{"compound": "AlN(101̄0) with all outermost Al and N atoms singly capped by F and H respectively", "system": "etch step *AlF + *NH + HF(g) + H2O(g) → *AlF-F + *NH-H + H2O(g) (HF splitting its H-F bond over AlF and NH, with H2O as the proton's relay), 0.93 nm² surface cell", "method": "r2SCAN+rVV10", "highest occupied level of the slab relative to the vacuum level before reaction [eV]": -8.55, "E_LUMO (slab, before reaction, vs. vacuum) [eV]": -3.28, "E_HOMO − E_vac of the slab (after the step, any gaseous product desorbed) [eV]": -8.78, "E_LUMO of the reacted slab (E_vac = 0, any gas product removed) [eV]": -3.52}